Within rev-vdW-DF2, an atomically thin sheet of C1 Nb2 S2 (R-3m, rhombohedral) (2-layer slab) (remark: doubtful) is found to have a work function of 5.8 eV.
Within r2SCAN meta-GGA, the (001) facet of Al1 Co2 Cu1 (C2/c, monoclinic) (8.3 Å thick) (remark: doubtful) is found to have a work function of 4.7 eV.
The (010) facet of Mo3 Nb1 W2 (Amm2, orthorhombic) (4.5 Å thick) was studied in DFT (PBE), where its work function equals 4.5 eV.
Within DFT-LDA, an atomically thin sheet of Se4 Sn1 Ti1 (P2/m, monoclinic) (4-layer slab) is found to have a work function of 5.8 eV.